Calculated properties

tetragonal CaRuIrSi<sub>2</sub> (calcium ruthenium iridium silicide) (space group I-4m2) was studied in r²SCAN, where its interband ε<sub>2</sub> at 3 eV equals 10 and its interband ε<sub>2</sub> at 5 eV equals 7.0.
Within r²SCAN, monoclinic Sr<sub>2</sub>IrSi<sub>2</sub> (strontium iridium silicide) (space group C2/m) is found to have a N(E<sub>F</sub>) including spin-orbit coupling of 0.34 per eV per atom.
Within r2SCAN+U, NaCo2TeO6 (space group R3, rhombohedral) is found to have an energy above the convex hull of 31 meV atom⁻¹, a crystal density of 5.57 g/cm3 and a heat of formation with spin-orbit effects included of -1.373 eV atom⁻¹.
Within r²SCAN, SnNb2F11 (space group Ibam) is found to have a calculated band gap with SOC of 0.00 eV.
triclinic HgGa<sub>2</sub>Se<sub>3</sub>S (space group P1) was studied in r2SCAN+rVV10, where its elastic stiffness constant C<sub>11</sub> equals 60.6 GPa, its elastic stiffness constant C<sub>12</sub> equals 28.6 GPa, its elastic stiffness constant C<sub>13</sub> equals 36.3 GPa, its elastic stiffness constant C<sub>22</sub> equals 60.4 GPa, its elastic stiffness constant C<sub>23</sub> equals 36.3 GPa and its elastic stiffness constant C<sub>33</sub> equals 60.8 GPa.
In experiments on (NS2)(AsF6) (phase not stated), the formation enthalpy is -1413.8 kJ/mol (298 K, fluorine reaction calorimetry). monoclinic (NS<sub>2</sub>)(AsF<sub>6</sub>) (space group C2/m) was studied in r2SCAN+rVV10, where its formation energy from the elements equals -1.6 eV atom⁻¹.
Y2CoAl3 (space group R-3m) was studied in r²SCAN, where its V<sub>zz</sub> at the Al nucleus equals -1.54 ×10²¹ V/m², its η of the EFG at Al equals 0.91, its magnitude of C<sub>Q</sub>(Al) equals 5.47 MHz and its highest Al NQR frequency equals 1.47 MHz.
Within r²SCAN, tetragonal intermetallic CrMnFeGa (space group I-4m2) is found to have a minimum chromium–iron bond distance d<sub>min</sub> of 2.65 angstrom, a minimum chromium–manganese bond distance d<sub>min</sub> of 2.65 angstrom and a minimum manganese–gallium bond distance d<sub>min</sub> of 2.65 angstrom.
CaFeRuAs2 (space group I-4m2) was studied in r²SCAN, where its modulus of rigidity (G) equals 21.4 GPa, its modulus of elasticity equals 58.8 GPa, its ν equals 0.38, its crystal density equals 6.23 g/cm3, its incompressibility K equals 76.9 GPa and its A^U equals 2.0.
tetragonal intermetallic MoPt<sub>6</sub>Zn (space group P4/mmm) was studied in r²SCAN, where its average Bader charge of Mo equals 1.32 e, its average Bader charge of Pt equals -0.35 e and its average Bader charge of Zn equals 0.76 e.
Within r2SCAN+rVV10, monoclinic NaTlZn<sub>2</sub>Br<sub>6</sub> (sodium thallium zinc bromide) (space group C2/c) is found to have an energy above the convex hull of 47 meV atom⁻¹, an atomization energy per atom of 2.69 eV atom⁻¹, a crystal density of 4.40 g/cm3 and a heat of formation with spin-orbit effects included of -1.099 eV atom⁻¹.
Within r2SCAN shifted to the HSE06 gap, AgBi3O2(PO4)2 (space group P1) is found to have a principal index of refraction at λ = 589 nm with vibration direction 33° from c of 2.03, a principal refractive index at 589 nm (43° from a) of 2.07 and a n (λ = 589 nm, E at 35° to b) of 2.11.
SrCu2Zn9 (space group I41/amd) was studied in r²SCAN, where its Cu 3d electron count per atom (filled states) equals 9.8, its DOS-weighted average of E − E<sub>F</sub> over occupied Cu 3d states equals -3.27 eV, its Zn 3d electron count per atom (filled states) equals 10 and its DOS-weighted average of E − E<sub>F</sub> over occupied Zn 3d states equals -7.48 eV.
rhombohedral intermetallic Y<sub>4</sub>CuZn<sub>2</sub>Ga (space group R-3m) was studied in r²SCAN, where its elastic stiffness constant C<sub>11</sub> equals 123 GPa, its elastic stiffness constant C<sub>12</sub> equals 45.1 GPa, its elastic stiffness constant C<sub>13</sub> equals 38.6 GPa, its elastic stiffness constant C<sub>33</sub> equals 125 GPa, its elastic stiffness constant C<sub>44</sub> equals 34.3 GPa and its elastic stiffness constant C<sub>14</sub> equals -10.1 GPa.
monoclinic intermetallic Sc<sub>7</sub>HfZr<sub>4</sub> (space group P2/m) was studied in r²SCAN, where its minimum scandium–zirconium bond distance d<sub>min</sub> equals 2.86 angstrom, its nearest-neighbour Zr–Zr distance equals 2.87 angstrom, its nearest-neighbour Sc–Sc distance equals 2.95 angstrom and its minimum scandium–hafnium bond distance d<sub>min</sub> equals 3.19 angstrom.
rhombohedral CeV<sub>3</sub>(BO<sub>3</sub>)<sub>4</sub> (space group R32) was studied in r2SCAN+U, where its m<sub>e</sub>* (DOS) equals 13 m_e, its N<sub>c</sub> at 300 K equals 1.2e+21 per cm³, its energy of the next same-spin conduction band above the lowest conduction band equals 0.01 eV, its valence-band density-of-states effective mass equals 32 m_e, its N<sub>V</sub> (300 K) equals 4.6e+21 per cm³ and its splitting between the top valence band and the next same-spin band equals 0.70 eV.